{"formula": "NH4⁺-assisted Hf–O cleavage by aqueous HF2⁻ in the Hf(OH)3-OHf(OH)3 model of HfO2", "case": "reactants plus 3 explicit H2O, preformed etchant complex conc. 1 M, incoming group attaches to the metal first", "xc": "LC-ωPBE-D3(BJ)/SMD//B3LYP-D4", "remark": "this method missed its lab check; includes the metal's uptake of water; the metal may hold too few waters; forms with a further bridge, which can be much lower, were left out", "Gibbs free energy of the first intermediate (bond intact, new non-water ligand on the metal) relative to the separated reactants at 25 °C [kJ mol⁻¹]": -166.4, "relative free energy of TS2 at 25 °C (Hf-F bond formation, separated reactants taken as zero) [kJ mol⁻¹]": -120.5, "Gibbs free energy change at 25 °C from the separated reactants to the second intermediate, with the bond intact and a new non-water ligand on the metal center [kJ mol⁻¹]": -177.9, "relative Gibbs energy of TS3 (Hf-O scission, 25 °C, separated reactants = 0) [kJ mol⁻¹]": -125.8, "Gibbs free energy of the product complex relative to the separated reactants at 25 °C [kJ mol⁻¹]": -162.5}
{"formula": "aqueous SiF3-OSiH3 + H3PO4 reaction (Si–O cleavage, SiO2 cluster model)", "case": "3 added explicit waters, c(etchant) = 1 mol/L, along the associative path", "xc": "PBE0-D3(BJ)/SMD//B3LYP-D4", "remark": "this method missed its lab check", "ΔG(INT1, adduct) at 25 °C relative to separated reactants [kJ mol⁻¹]": 8.7}
{"formula": "aqueous cleavage of the Si-As bond of SiF3-AsH2 (a cluster model of arsenic-doped silicon) by F⁻", "case": "3 added explicit waters, c(etchant) = 1 mol/L, along the associative path", "xc": "PBE0-D3(BJ)/SMD//B3LYP-D4", "remark": "this method missed its lab check", "ΔG(INT1, adduct) at 25 °C relative to separated reactants [kJ mol⁻¹]": -16.0, "relative free energy of TS2 at 25 °C (Si-O bond formation, separated reactants taken as zero) [kJ mol⁻¹]": 10.0, "G(INT2, adduct) − G(separated reactants) at 25 °C [kJ mol⁻¹]": 1.9, "ΔG of TS3 vs. separated reactants (Si-As bond breaking, 2 H transfers, 25 °C) [kJ mol⁻¹]": 36.2, "Gibbs free energy of the product complex relative to the separated reactants at 25 °C [kJ mol⁻¹]": -85.7}
{"formula": "the aqueous cleavage of the Ga-As bond of Ga(OH)2(H2O)-AsH2 (a cluster model of GaAs) by HF2⁻", "case": "3 further explicit waters, etchant at 1 mol/L, a path on which the metal first binds the new group", "xc": "ωB97M-V/C-PCM//B3LYP-D4", "remark": "this method missed its lab check; includes the metal's uptake of water; the metal may hold too few waters", "Gibbs free energy of the first intermediate (bond intact, new non-water ligand on the metal) relative to the separated reactants at 25 °C [kJ mol⁻¹]": -27.5, "Gibbs free energy change at 25 °C from the separated reactants to the second intermediate, with the bond intact and a new non-water ligand on the metal center [kJ mol⁻¹]": 9.0}
{"formula": "Si–Sn bond oxidation in SiH2(OH)-SnH3 (SiGeSn cluster model) by aqueous H2O2", "case": "explicit solvation by 3 extra waters, 1 molar etchant, oxidation in more than one elementary step", "xc": "PBE0-D3(BJ)/SMD//B3LYP-D4", "remark": "this method missed its lab check", "ΔG(INT1, adduct) at 25 °C relative to separated reactants [kJ mol⁻¹]": 70.2, "G(INT2, adduct) − G(separated reactants) at 25 °C [kJ mol⁻¹]": 39.0, "TS3 ΔG relative to infinitely separated reactants, Sn-O bond formation, Si-Sn bond cleavage, O-O bond cleavage and H transfer, 25 °C [kJ mol⁻¹]": 62.3}